We ran DFT (PBE) on sulfur incorporated on the nitrogen sublattice (site 3 of 3) in Zr6CN3 (R3, No. 146) (site fraction 1/9) and found that its a is 5.731 Å, its c-axis length is 15.98 Å, its mean dopant-site bond length (CN = 6) is 2.476 Å and its relative variation of the volume per atom is 2.754 %.

We ran WC on a (110)-oriented Ba2Te3 surface (I41md, No. 109) (9.4 Å thick) and found that its E_vac − E_CBM is 3.53 eV.

When GaIn2AsSb2 (P3m1, No. 156) is calculated with PET-MAD-S 1.6 (machine-learned potential), the K_0 is 48 GPa.

We ran PBE+D3 on CuAgNa2I4 (P-42m, No. 111) and found that its K_0 is 20 GPa.